First-principles data

formula & space group & case & functional & remark & result \\
\hline
hexagonal ZrO & P-62m & Y substituting for Zr (6-fold site), 1 in 18 & r²SCAN & - & a-axis length 5.323 Å; c-axis lattice parameter 3.176 Å; average distance from the dopant site to its 6 nearest neighbors 2.321 Å; relative variation of the volume per atom 0.934 % \\
AsHgP(11$\bar{2}$0) slab & R3m & 7.0 Å film & r²SCAN & - & ionization potential 4.78 eV \\
AlPS$_2$Se$_2$ & P222 & - & r²SCAN+D3(BJ) & - & a-axis length 5.662 Å; b 5.928 Å; c-axis lattice parameter 9.681 Å \\
Hf4CoAg & P4/mmm & (110) surface, 8.9 Å film & PBEsol & - & average nearest-neighbor distance 2.703 Å; vertical distance between the film's topmost and bottommost nuclei 6.595 Å; minimum nearest-neighbour distance 2.517 Å \\
Ca6GeO8 & Fm-3m & neutral O vacancy (6-fold site), 30-atom cell, from the pure elements & HSE06 & doubtful: it includes the strain energy of another functional's geometry & energy of formation 7.08 eV \\
Sc$_2$Te$_3$ (scandium sesquitelluride) & Immm & (010) surface, 17.3 Å film & r²SCAN & - & ionization potential 5.16 eV \\
CrRh8 & - & (100) film, about 8 Å thick ({110} on the underlying cubic axes), with Au for the outermost Rh & r²SCAN & doubtful & net magnetic moment μ 0.06 μ_B/atom \\
ScSCl & Pmmn & - & evGW0@PBEsol & - & theoretical direct band gap 4.127 eV \\
AsPd$_4$Sn$_3$Sr$_2$ & P$\bar{4}$m2 & neutral Sr self-interstitial, 30-atom cell & PBEsol & - & density of states N(E) averaged over approximately E$_F$ ± 0.4 eV 0.483 states/eV per atom \\
Al5InAs6 & P31m & - & GFN1-xTB (tight binding) & - & bulk modulus 66 GPa \\
MgLa3Y2 & P4/mmm & (110) surface, 10.3 Å film & PBEsol & - & density of states N(E) averaged over approximately E$_F$ ± 0.2 eV 1.612 states/eV per atom \\
AgOSeY(11$\bar{2}$0) slab & R$\bar{3}$m & 7.9 Å film & r²SCAN+rVV10 & - & surface energy 0.76 J m⁻² \\